| Compound | Symmetry | Functional | Result |
|---|---|---|---|
| In3AuBa2 | Cm, #8 | r²SCAN | computed band gap with SOC 0.00 eV |
| PuScKCl6 | P-31c, #163 | r²SCAN+rVV10 | μ_0M 0.26 T |